- SiH<sub>3</sub>Cl adsorbate on Mo(110): detailed balance with unit sticking on r2SCAN+rVV10//rev-vdW-DF2 (remark: the same calculation in rev-vdW-DF2 missed its lab check on binding energies; some starts fell apart, so it may be short-lived) log10 of the desorption rate constant in s⁻¹ (200 °C) -14.0, log10 of the desorption rate constant in s⁻¹ (300 °C) -8.7, log10 of the desorption rate constant in s⁻¹ (400 °C) -5.0